Simulation summary

| formula | symmetry | system | functional | result |
|---|---|---|---|---|
| ZrNbO4 | I41md | - | SevenNet-0 (machine-learned potential) | bulk elastic modulus 199 GPa |
| HfMoGa6 | P4/mmm | substitutional tantalum impurity at the hafnium site (Ta(Hf)), substituted fraction x = 1/4 | BEEF-vdW | density of states within about 0.4 eV of the Fermi energy 0.424 states/eV per atom |